r2SCAN gives an O atom (of a hydroxyl; neighbours Ga at 1.97 Å (which has 5 O), In at 2.22 Å (6 O), In at 2.36 Å (6 O); H at 1.007 Å; 1.01 Å from the defect) at interstitial H (charge -1; as a hydroxyl; nearest metals Ga at 2.4 Å, In at 2.7 Å, Ga at 2.8 Å, Ga at 3.0 Å and Ga at 3.0 Å) in amorphous In-Ga-Zn oxide (In:Ga:Zn = 3:2:1) (remark: such values missed their lab check; a learned potential made the glass; metals trap two of the electrons, and in HSE06 such forms are almost never as stable as charge +1; the sign means little, as η is near 1) a ¹⁷O NMR quadrupolar coupling parameter C_Q of 4.34 MHz and an electric field gradient asymmetry parameter of 0.81.
r2SCAN predicts that an O atom (bonded to 1 In and 3 Zn; 3.32 Å from the defect) at interstitial H (charge -1; as a hydroxyl; nearest metals Zn at 2.2 Å, Zn at 2.5 Å, Zn at 2.6 Å, In at 2.8 Å and In at 2.9 Å) in amorphous In-Zn oxide (In:Zn = 1:2) (remark: such values missed their lab check; a learned potential made the glass; it may ionize in a larger cell; metals trap two of the electrons, and in HSE06 such forms are almost never as stable as charge +1; the sign means little, as η is near 1) has a ¹⁷O NMR quadrupolar coupling parameter C_Q of -1.97 MHz and an electric field gradient asymmetry parameter of 0.94.